crystal, space group, case, theory, result
Mg4ScSe5, #139, "calcium-on-magnesium substitution (Ca_Mg) (site 2 of 2), 1 out of 20", TM, electronic DOS in a window of about ±0.4 eV centered on the Fermi energy 0.223 states/eV per atom
Heusler HfPd2Al, -, -, DFT-PBEsol, electronic DOS in a window of about ±0.2 eV centered on the Fermi energy 0.588 states/eV per atom; average Fermi velocity 4.752 10⁵ m/s